First-principles data

crystal & space group & case & experimental value & theory & remark & result \\
\hline
AuPN2 & I-42d, no. 122 & - & - & PBEsol & - & atomic volume 11.0 Å3/atom \\
H2InI5 & P1, no. 1 & - & - & r²SCAN+D3(BJ) & - & ΔH_f -0.52 eV atom⁻¹ \\
KB2NbO6 & R-3, no. 148 & - & - & HSE06 & - & calculated energy band gap 4.33 eV \\
SbInF6 & R-3 & - & - & PET-OMat-S (machine-learned potential) & - & incompressibility 15 GPa \\
CdHgSe2 & P3m1 & - & - & r²SCAN+D3(BJ) & doubtful: the gap is so narrow that the bands may be crossed or inverted & calculated lowest direct band-gap energy E_dir 0.134 eV \\
Co2B & I4/mcm, no. 140 & under biaxial strain of +0.8% in the (001) plane & - & MACE-MPA-0 (machine-learned potential) & without LO-TO splitting & highest-frequency Γ mode without LO–TO splitting 488 cm^-1 \\
Al4Se3Po2 & C2/m, no. 12 & - & - & r²SCAN-L & - & ΔH_f -0.41 eV atom⁻¹ \\
Rh3Sn & Fmmm, no. 69 & - & - & PBEsol & - & electronic density of states near the Fermi level (within about 0.4 eV) 1.085 states/eV per atom \\
Au2HgGeTe4 & I-42m, no. 121 & - & - & HSE06 & - & atomic volume 31.6 Å3/atom \\
ZrGeO4 & Cmmm, no. 65 & - & - & GAM & - & ΔH_f -2.13 eV atom⁻¹ \\
MnSnN2 & I-42d, no. 122 & - & - & r²SCAN & not the ground state; without LO-TO splitting & highest-frequency Γ mode without LO–TO splitting 635 cm^-1 \\
cotunnite-type PbBr2 & - & - & band gap 4.23 eV (from exciton spectrum) & HSE06 & - & calculated lowest direct band-gap energy E_dir 4.189 eV \\